Q: What does LAK on r2SCAN geometries give for an O atom (bonded to 3 In and 1 Zn; to 4 In without the defect; 3.46 Å from the defect) at an O vacancy (charge 0; the missing O was bonded to 4 In; nearest metals In at 1.8 Å, In at 2.0 Å, In at 2.8 Å, In at 2.8 Å and In at 3.7 Å) in amorphous In-Zn mixed oxide with a molar In-to-Zn ratio of 5:1 (remark: such values missed their lab check; a learned potential made the glass; the structure isn't a minimum in HSE06; it may ionize in a larger cell; includes a lasting rearrangement of the glass)?
A: The quadrupole coupling C_Q of ¹⁷O is 3.01 MHz.

Q: What does r2SCAN+rVV10 give for Sr/Hf co-substituted wurtzite GaN with cation-site fractions of 12.5% Sr and 12.5% Hf (zero stress, one Ga36Sr6Hf6N48 special quasirandom structure (SQS), single-domain) (remark: not checked against measurements)?
A: The piezoelectric constant e33 is 0.94 C/m², the piezoelectric constant e31 is -0.44 C/m², the piezoelectric constant e15 is -0.30 C/m² and the piezoelectric constant e31,f of a clamped film is -0.83 C/m².